Calculated properties

At the r²SCAN level, Mg3Zn3SnO8 in C2/m shows a mean electron mass of 0.28 electron masses.
At the PBEsol level, Y2CoGa3 in Cm shows a bulk modulus of 92 GPa.